Compound, System, Theory, Remark, Stable charge state with the Fermi level at the VBM of monoclinic HfO2 [e], "Charge state of lowest formation energy, Fermi level at the CBM of monoclinic HfO2 [e]"
O vacancy with added H and F near the interface of monoclinic HfO2(001) on amorphous SiO2, "defect depth 0.2 Å from interface 1, host m-HfO2", HSE06, one site in one model; shallow levels aren't counted; includes a wider rearrangement of the stack, 2, -2